LC-ωPBE-D3(BJ)/SMD//B3LYP-D4 gives the aqueous cleavage of the Si-N bond of SiF3-N(CH3)2 (a cluster model of SiCN) by OH⁻ (3 further explicit waters, etchant at 1 mol/L, associative path) (remark: this method missed its lab check; no saddle was found, so a constrained structure stands in for it) a ΔG‡ of TS4 (Si–N bond scission) measured from the separated reactants at 25 °C of -51.4 kJ/mol.